InGaAl3P5 (space group Imm2), on the lattice of InGaAl3As5; revPBE+D3(BJ); harmonic mean of the directional hole effective masses 0.265 m_e
Y<sub>5</sub>InN<sub>6</sub> (space group C2/m); PBEsol; harmonic mean of the directional hole effective masses 0.496 m_e
sodium chromite (space group C2/m); PBE; harmonic mean of the directional hole effective masses 2.508 m_e; largest local spin magnetic moment μ<sub>spin</sub> 2.733 Bohr magnetons
SiGe5N8 (space group Pm), +2.4% uniaxial strain along [010], other dimensions held; PBE (remark: doubtful); harmonic mean of the directional hole effective masses 1.351 m_e; E<sub>strain</sub> 8.382 meV/atom
MoCrS4 (space group P-6m2), -1.2% biaxial strain in the (0001) plane; PBE+D3(BJ); harmonic mean of the directional hole effective masses 1.175 m_e; E<sub>strain</sub> 4.137 meV/atom; mean in-plane stress σ<sub>∥</sub> (positive = tensile) -3.420 GPa
MgCdZn<sub>4</sub>O<sub>6</sub> (space group P3m1), [1-100] axis strained by +1.5%, remaining dimensions unchanged; LDA (remark: doubtful: the gap is so narrow that the bands may be inverted); harmonic mean of the directional hole effective masses 0.483 m_e
ordered CuIn<sub>0.5</sub>Ga<sub>0.5</sub>O<sub>2</sub> (space group P-3m1); revPBE (remark: doubtful); harmonic mean of the directional hole effective masses 3.123 m_e
ZnSnO3 (space group R32), at 7.5 GPa; PBEsol; harmonic mean of the directional hole effective masses 1.619 m_e